DFT results

Rb2NpNb3O12 [R-3m] by HSE06 hybrid DFT -> theoretical band gap 2.6 eV
Mn1 Nd1 Rb1 Te3 [Cmcm] by r²SCAN+rVV10 (remark: 4f levels left out) -> theoretical band gap 1.6 eV
As6 Ca10 O24 S1 [P-3] by HSE06 hybrid DFT -> theoretical band gap 4.4 eV
Br4 Hg1 Li2 [I-4] by HSE06 hybrid DFT -> theoretical band gap 3.6 eV
Ag1 Cl3 Pd1 [C2/m] by HSE06 hybrid DFT -> theoretical band gap 2.0 eV
C18H24O2 [P-1] by HSE06 hybrid DFT -> theoretical band gap 3.6 eV
Co1 Lu1 Sc1 Si2 [C2/m] by r2SCAN meta-GGA -> theoretical band gap 0.0 eV
As4 Cu3 La2 Rh1 [P-4m2] by HSE06 hybrid DFT -> theoretical band gap 0.0 eV
Ca3 Dy1 Sb3 [Cc] by HSE06 hybrid DFT (remark: 4f levels left out) -> theoretical band gap 0.9 eV
Ge1 Y1 Zn1 [P-6m2] by r2SCAN meta-GGA -> theoretical band gap 0.0 eV
GaNb3O9 [Pmc21] by HSE06 hybrid DFT -> theoretical band gap 4.0 eV
Ge1 Ni1 Ti1 [Pnma] by HSE06 hybrid DFT -> theoretical band gap 0.0 eV
Cr1 O6 Pb1 Sb1 [P-31c] by HSE06 hybrid DFT -> theoretical band gap 1.2 eV
ZnAs2 [I4122] by HSE06 hybrid DFT -> theoretical band gap 1.1 eV [expt.: ZnAs2 (P21/c): band gap = 0.9 eV (298 K)]
Ce2 Pu1 Rb3 Se6 [C2/m] by HSE06 hybrid DFT -> theoretical band gap 2.5 eV
Co1 Cs1 P2 Ru1 [I-4m2] by HSE06 hybrid DFT -> theoretical band gap 0.0 eV
As1 In1 Na2 Te4 [P2/m] by HSE06 hybrid DFT -> theoretical band gap 0.5 eV
Cu2 O6 Se2 Tl1 [P-1] by HSE06 hybrid DFT -> theoretical band gap 0.3 eV
Br4 Li1 Mn1 Rb1 [P2_1/m] by HSE06 hybrid DFT -> theoretical band gap 4.7 eV
Al1 Au1 Fe2 [I4/mmm] by HSE06 hybrid DFT -> theoretical band gap 0.0 eV
Li4 N3 V1 [Ibca] by r2SCAN meta-GGA -> theoretical band gap 2.3 eV
Bi3InTe4 [I4/mmm] by HSE06 hybrid DFT -> theoretical band gap 0.0 eV
Cl2 O2 Sc1 V1 [Pmm2] by HSE06 hybrid DFT -> theoretical band gap 2.8 eV
Cs2NaMoCl6 double perovskite [Fm-3m] by r²SCAN+U+rVV10 -> theoretical band gap 3.5 eV